First-principles data

According to LDA, Ca₂MoSeO₈ [#82] has a calculated smallest direct gap of 3.902 eV.